Calculated properties

Within r2SCAN ΔSCF on r2SCAN+rVV10 geometries, a C atom (in C8H19N2Ta; bonded to 3 H and C; one of 5 alike) of the adsorbed product of the step O-H* + O-Ta(NtBu)(NEt2)2* → (O)2Ta(NtBu)(NEt2)* + HNEt2 (earlier: Ta(NtBu)(NEt2)3 binds at O-H and loses NEt2 as HNEt2) on a-Ta₂O₅ functionalized with OH at 4.7 groups/nm² (coverage = 0.79/nm2) (remark: not checked against measurements; one small patch, and a learned potential made the glass; the surface is metastable, as it has a lower form; the product may have lower forms) is found to have a core-level C 1s binding-energy shift (relative to C bonded to 3 H and C in gaseous Ta(NtBu)(NEt2)3, C-C 1.53 Å) of -0.59 eV, an initial-state part of the C 1s shift (relative to C bonded to 3 H and C in gaseous Ta(NtBu)(NEt2)3, C-C 1.53 Å) of 0.02 eV and a final-state (screening) part of the C 1s shift (relative to C bonded to 3 H and C in gaseous Ta(NtBu)(NEt2)3, C-C 1.53 Å) of -0.61 eV.

Interstitial Pt in wurtzite GaN (P63mc) (charge +4) was studied in r²SCAN, where its net atomic charge from Bader analysis for one N atom 2.1 Å from the center of the defect equals -1.35 e, its N Bader charge averaged over 4 atoms located 2.2 Å from the center of the defect equals -1.46 e, its net atomic charge from Bader analysis for one N atom 2.4 Å from the center of the defect equals -1.50 e, its Ga Bader charge averaged over 3 atoms located 2.4 Å from the center of the defect equals 1.60 e, its Ga Bader charge averaged over 2 atoms located 2.8 Å from the center of the defect equals 1.62 e and its net atomic charge from Bader analysis for one Ga atom 2.9 Å from the center of the defect equals 1.62 e.

Within rev-vdW-DF2, the reaction CoCp2(g) + 5 HCHO(g) → Co(s) + 5 C2H2(g) + 5 CO(g) + 5 H2(g) (remark: this method missed its lab check, putting depositions too far uphill) is found to have a reaction energy from total electronic energies of 12.22 eV, a ΔG at 200 °C with each gas at 1 bar of 4.76 eV, a ΔG at 300 °C with each gas at 1 bar of 3.47 eV and a ΔG at 400 °C with each gas at 1 bar of 2.16 eV.

Within r²SCAN, Ni substitution for Al at the coincidence-lattice interface between RuAl(110) and O-terminated α-quartz SiO₂(0001) (on the most open Al position, 1 solute per 1.26 nm², 10:6 surface-cell ratio, 0° in-plane rotation, SiO₂ under 1.1% and -1% strain) (remark: not checked against measurements; an idealized interface, with no sites tried inside the SiO2; the partner has distorted; the host has moments that may be an artifact; the interface was relaxed in a higher electronic state) is found to have a ΔE_seg from a substitutional site in bulk RuAl (negative = attractive) of 0.31 eV.

Within r2SCAN+rVV10//rev-vdW-DF2, the reaction H2O* + O* → 2 OH* on Si/Ti-terminated C54-TiSi2(131) (axes a < b < c) (remark: not checked against measurements) is found to have a reaction energy for separately adsorbed reactants and products of 0.13 eV.

The (Hf_Si–V_N) defect complex in beta-silicon nitride (P6₃/m) (charge +3, on the N site with 3 Si at 1.73 Å, atom: N with 2 Si at 1.72 to 1.73 Å and 1 Hf at 1.98 Å, 2.0 Å from the defect) was studied in PBEsol ΔSCF on r2SCAN geometries (remark: such values missed their lab check), where its N 1s BE shift referenced to the same crystallographic site in the pristine host equals 0.83 eV and its ΔEB(N 1s) relative to the perfect-crystal N site average equals 0.92 eV.

the dissociation step *Al(CH₃)F → *AlF + *CH₃ on the (111) facet of Pt was studied in harmonic transition-state theory on optB88-vdW//rev-vdW-DF2 (remark: the same calculation in rev-vdW-DF2 missed its lab check on barriers; a bond is so stretched that an adsorbate may be little more than its pieces), where its log10(kf/s⁻¹) at 200 °C equals 12.5, its log10(kf/s⁻¹) at 300 °C equals 12.5 and its log10(kf/s⁻¹) at 400 °C equals 12.5.

An O atom (bonded to 4 In; 2.63 Å from the defect) at an O vacancy holding one H (charge +1; as H on metal; the missing O was bonded to 4 In; nearest metals In at 2.3 Å, In at 2.4 Å, In at 2.5 Å, In at 2.6 Å and In at 3.5 Å) in In₂O₃ (amorphous) was studied in r²SCAN (remark: such values missed their lab check; a learned potential made the glass), where its ¹⁷O quadrupole coupling C_Q (eQV_zz/h) equals -1.68 MHz and its electric-field-gradient (EFG) asymmetry η equals 0.56.

Within PBEsol on HSE06 geometries, an O vacancy (charge 0; 2.6 Å into the amorphous Al2O3 from the interface; nearest its centre are Al at 1.5 Å, Al at 1.7 Å and O at 2.2 Å) in a stack of amorphous Al₂O₃ on an amorphous SiO₂ substrate (remark: atoms' shifts narrowly missed their lab check; one small model of the interface) is found to have a defect-induced O 1s core-level binding energy shift (initial-state approximation, single atom at 3.3 Å from the defect centre, lower-valued of 2 groups there) of -0.36 eV, an initial-state ΔBE(O 1s) due to the defect (single atom, higher ΔBE of 2 site types 3.3 Å from defect center) of -0.09 eV, a defect-induced O 1s core-level binding energy shift (initial-state approximation, single atom at 3.4 Å from the defect centre, lower-valued of 2 groups there) of -0.18 eV, an initial-state ΔBE(O 1s) due to the defect (single atom, higher ΔBE of 2 site types 3.4 Å from defect center) of -0.11 eV and an initial-state Al 2p XPS shift produced by the defect at a single atomic site 3.4 Å from its center of 0.07 eV.

Within HSE06 (partly with r2SCAN force constants) + T-matrix and Boltzmann transport, Mn on Sn's site in rutile SnO2 (P42/mnm) (neutral, 3 unpaired electrons, 1e20 defects/cm³, 300 K, relaxation-time approximation) (remark: the same calculation in r2SCAN missed its lab check; leaves out scattering by the defect's spin or reorientation) is found to have a phonon frequency at 50% thermal conductivity accumulation of 2.8 THz and a MFP at the 50% point of the phonon thermal conductivity accumulation function of 87 nm.

Au on Ge's site in rutile GeO2 (P42/mnm) (charge -1, spin 1, about D2h symmetry, nucleus: O with 2 Ge at 1.81 Å and 1 Au at 2.07 Å, 2.07 Å from the atom with the most spin, mean of 2 alike) was studied in HSE, where its a_iso(¹⁷O) equals -71.6 MHz, its anisotropic part b of the ¹⁷O hyperfine interaction (A∥ = a_iso + 2b) equals -10.2 MHz, its ¹⁷O quadrupolar coupling constant CQ equals 8.32 MHz, its EFG asymmetry (Vxx − Vyy)/Vzz equals 0.13, its spin-up minus spin-down electron count in the atom's Voronoi cell equals 0.120 electrons and its spin-up minus spin-down s occupation in the atom's PAW sphere equals 0.016 electrons.

Within HSE06 on r2SCAN+rVV10 geometries, antipolar orthorhombic (Pbca) Hf₀.₅Zr₀.₅O₂ doped with 6.25 cat.% Ba, charge-compensated by oxygen vacancies on 3.12% of the O sites (in-plane lattice fixed to the polar phase's (001) plane at -2% biaxial strain, most stable orientation of this phase, one Hf₁₅Zr₁₅Ba₂O₆₂ special quasirandom structure) (remark: not checked against measurements) is found to have a HOMO energy relative to the polar Pca2_1 film, anion-aligned of -0.19 eV and a conduction band minimum relative to that of the polar Pca21 film (aligned at the anions) of -0.11 eV.